Simulation summary

[the study of doping limits (r2SCAN, against HSE06's band edges)] monoclinic Mg2Sn2AsP3 [No. 5]: n-type doping limit below the CBM = 0.059 eV, E_F − E_V at the p-type doping limit = 0.58 eV
[the study of doping limits (r2SCAN+rVV10, against HSE06's band edges)] Ca5Si2N6 [C2/c]: n-type doping limit below the CBM = 0.03 eV, E_F − E_V at the p-type doping limit = 0.16 eV, higher of the two doping limits, each measured into the gap from its band edge = 0.16 eV
[the study of doping limits (r2SCAN, against HSE06's band edges)] SrIn2As2 [P63/mmc]: n-type doping limit below the CBM = -0.61 eV, E_F − E_V at the p-type doping limit = -1.11 eV, higher of the two doping limits, each measured into the gap from its band edge = -0.61 eV
[the study of doping limits (r2SCAN+rVV10, against HSE06's band edges)] orthorhombic Ba3Ga2N4 [No. 52]: n-type doping limit below the CBM = 0.17 eV, E_F − E_V at the p-type doping limit = 0.89 eV